Crystal, Space group, Method, Refractive index at 589 nm (along a), Refractive index at 589 nm (along b), Refractive index at 589 nm (along c)
orthorhombic CsLi₂Cl₂F, Cmcm, r2SCAN+rVV10 shifted to the HSE06 gap, 1.57, 1.56, 1.57